First-principles data

PBEsol on HSE06 geometries run on monoclinic HfO2 (space group P2_1/c), Ta-La pair (Ta(Hf)–La(Hf)), charge +1, spin 1/2, about C1 symmetry, nucleus: Hf with 7 O at 2.00 to 2.42 Å, 2.09 Å from the atom with the most spin (remark: the isotropic part lacks core polarization) finished: ¹⁷⁷Hf isotropic hyperfine parameter a_iso = -16.0 MHz, dipolar ¹⁷⁷Hf hyperfine coupling constant T (A∥ = a_iso + 2T) = -0.95 MHz
HSE06 ΔSCF on r2SCAN geometries run on a-InGaZnO (In:Ga:Zn = 1:1:4), Zn atom (neighbours O at 1.93, 1.94 and 2.05 Å; H at 1.86 Å; nearest metal Zn at 2.91 Å; 1.86 Å from the defect) at an O vacancy holding one H (charge +1; as H on metal; the missing O was bonded to 2 In and 2 Zn; nearest metals In at 1.9 Å, Zn at 2.0 Å, Zn at 2.2 Å, In at 3.0 Å and Ga at 3.0 Å) (remark: not checked against measurements; a learned potential made the glass; without the cell's charged background, about 0.2 eV higher per unit of positive charge) finished: EB(Zn 2p) − ⟨EB(Zn 2p, defect-free film)⟩ = 0.84 eV
DFT (r2SCAN) run on amorphous In-Ga-Zn oxide (In:Ga:Zn = 10:1:1), In atom (bonded to 6 O; 3.50 Å from the defect) at an O vacancy holding two H (charge +2; as one H on metal and a hydroxyl; the missing O was bonded to 2 Ga and 1 Zn; nearest metals Ga at 1.8 Å, Zn at 1.9 Å, Ga at 2.8 Å, Ga at 3.2 Å and In at 3.5 Å) (remark: such values missed their lab check, which had only other elements; a learned potential made the glass) finished: ¹¹⁵In quadrupolar coupling constant C_Q = 259 MHz, quadrupolar asymmetry parameter ηQ = 0.49
DFT (r2SCAN) run on Ag (space group Fm-3m), in tension along [100], other stresses relaxed (remark: past the first instability in r2SCAN) finished: E_strain at tensile strain ε = 42.5% = 392.0 meV/atom
r2SCAN+rVV10 run on hydroxylated α-cristobalite SiO2(101) (single silanols, 4.9 OH/nm²), reaction O-H* + O-Zr(NMe2)3* → (O)2Zr(NMe2)2* + HNMe2 (later ligand exchange; following O-H* + Zr(NMe2)4 → O-Zr(NMe2)3* + HNMe2; the grafted Zr is bonded to one O and one OH of the surface), 1.63 nm² supercell (remark: not checked against measurements; the starting surface has a lower form) finished: energy of reaction including desorption of the gaseous product = -0.18 eV, reaction energy to separated products at the most favourable site found = -0.28 eV, reaction energy to the bound products, pre-desorption = -1.14 eV, energy required to desorb the gaseous product = 0.96 eV
hybrid DFT (HSE06) run on 4H-SiC, Sc-Sc pair (Sc(Si)–Sc(Si)), 4H polytype, charge -1, spin 1/2, on the quasi-cubic site of Si and the quasi-cubic site of Si, about C1 symmetry, nucleus: Si with 4 C at 1.81 to 1.89 Å, 1.81 Å from the atom with the most spin, mean of 2 alike (remark: the isotropic part lacks core polarization) finished: ²⁹Si A-tensor principal component of least magnitude = 28.6 MHz, intermediate-magnitude principal value of the ²⁹Si hyperfine tensor = 29.2 MHz, ²⁹Si A-tensor eigenvalue of greatest magnitude = 30.2 MHz
DFT (r2SCAN) run on Pd diffusion in the Ru bulk (remark: this method missed its lab check) finished: energy of substitutional Pd above the most favourable Pd configuration there = 0.00 eV, E(Pd_Ru + V_Ru pair) − E(most stable Pd state there) = 2.60 eV
r2SCAN+rVV10 on rev-vdW-DF2 geometries run on clean (10-10) facet of AlN, ordered monolayer of the thiol C4H10S (R-SH → RS* + H*, R = butyl, H* on a surface anion), 3.24 molecules per square nanometre, with 1 in the computational cell (remark: not checked against measurements) finished: reaction energy per molecule relative to the uncoated surface and gas-phase molecules (negative = favorable) = -3.49 eV
transition-state theory with Eckart tunneling on ωB97M-V//ωB97X-D3(BJ) run on gas-phase proton-transfer reaction ReF6 + CH3OH → Re(CH3O)F5 + HF (remark: this method missed its lab check on rates; strong spin-orbit coupling is left out) finished: log10 k_HPL at 100 °C (k in cm³/molecule/s) = -19.7, log10 k_HPL at 200 °C (k in cm³/molecule/s) = -18.6, log10 k_HPL at 300 °C (k in cm³/molecule/s) = -17.8, log10 k_HPL at 400 °C (k in cm³/molecule/s) = -17.3
rev-vdW-DF2 run on clean (110) facet of RuO2, ordered monolayer of the thiol C8H18S (R-SH → RS* + H*, R = octyl, H* on a surface anion), 2.55 molecules per square nanometre, with 1 in the computational cell (remark: this kind of calculation missed its lab check; r2SCAN+rVV10's magnetism here may be an artefact; without spin, though the layer may be magnetic) finished: monolayer thickness (top atom of the uncoated surface to top atom of the molecules, excluding H) = 5.4 angstrom
ωB97M-V/SMD//B3LYP-D4 run on second transition state in the aqueous cleavage of the Ge-Si bond of GeH2-Si on an edge of a ten-atom cage cut from silicon and capped with H, as on a (100) face, with Si elsewhere (a cluster model of SiGe) by OH⁻, 3 further explicit waters, etchant at 1 mol/L, direct path with no adduct; at this point: H transfer finished: central Ge atomic charge (IAO) = 0.66 e, leaving-silicon IAO charge = -0.14 e
harmonic transition-state theory on r2SCAN+rVV10//rev-vdW-DF2 run on elementary step SiH3CH3* → SiH2CH3* + H* on the Si-precovered (15.8 per nm²) Si-terminated PtSi(011) surface, axes b < a < c, surface cell area 1.58 nm² (remark: the same calculation in rev-vdW-DF2 missed its lab check on clean surfaces' barriers; the surface itself rearranges; the search may have missed a lower arrangement of the layer) finished: log10 kf(200 °C) in s⁻¹ = 5.0, log10 kf(300 °C) in s⁻¹ = 6.2, log10 kf(400 °C) in s⁻¹ = 7.0, log10 of the reactive sticking coefficient at 300 °C = -6.0